NiPd2Sc3 (space group P4/mmm, #123), neutral O in an interstitial position, periodic cell with 24 atoms | DFT (PBEsol) | electronic DOS in a window of about ±0.4 eV centered on the Fermi energy 0.649 states/eV per atom
ZnHg3Cd2S6 (space group P3m1, #156), As substitutional on S (site 5 of 6), 1 of 24 replaced | HSE06 hybrid DFT | computed HOMO-LUMO energy gap ΔEHL 0.000 eV
Mg4RbSb3 (space group R-3m, #166), neutral Rb-site vacancy, relative to the pure elements, supercell of 32 atoms | r²SCAN+D3(BJ)-ATM | ΔEf 2.9 eV
InTa3B2 (space group P63/mmc, #194), neutral Ta-site vacancy (6-fold site), periodic cell with 36 atoms | DFT-LDA | electronic DOS in a window of about ±0.4 eV centered on the Fermi energy 0.381 states/eV per atom
Cs2PdBi2 (space group C2/c) | DD-PBE0 | computed largest Eg near the Fermi energy 1.198 eV | computed HOMO-LUMO energy gap ΔEHL 1.198 eV
SrSi2-type barium silicide, Re substitutional on Si, 1 of 16 replaced | DFT-LDA (remark: doubtful) | net magnetic moment of the simulation cell (spin only) 0.001 μ_B | largest on-site spin moment 0.000 μ_B
ZnMoTa2 (space group P4/mmm, #123), In substitutional on Zn, 1 of 8 replaced | r²SCAN+D3(BJ)-ATM+SOC (remark: doubtful: it includes the strain energy of another functional's geometry) | substitution energy 0.5 eV
InSc3Y4N8 (space group Imm2, #44), Sr substitutional on Y (site 2 of 4), 1 of 8 replaced | BLYP (remark: doubtful: the cells may differ in a second way, such as a distortion that only some of them made, so their differences needn't come from the stated change) | computed largest Eg near the Fermi energy 0.668 eV | computed HOMO-LUMO energy gap ΔEHL 0.000 eV